Computed values

formula; space group; method; result
MgCdO2; I-42d, tetragonal; r2SCAN meta-GGA; "number of electrons in occupied 4d states per Cd atom 10; Cd 4d-band center vs. VBM (occupied states) -6.21 eV; number of electrons in occupied 2p states per O atom 5.4; O 2p-band center vs. VBM (occupied states) -1.52 eV"
Ca3La3Sn4; Amm2, orthorhombic; r2SCAN meta-GGA; "magnetisation μ0M 0.027 T; spin polarization at EF -26 %"
RaYbSi4N7; P63mc, hexagonal; r2SCAN meta-GGA; "energy above the ground-state hull 0.0 meV/atom; atomization energy per atom 5.64 eV atom⁻¹; ρ_calc 6.46 g/cc; formation energy E_f calculated with spin–orbit coupling (SOC) -1.370 eV atom⁻¹"
Sr2RhTiO6; C2/m, monoclinic; r2SCAN meta-GGA; "magnitude of the Ti quadrupole coupling constant 0.840 MHz; highest ν_NQR(Ti) 0.174 MHz"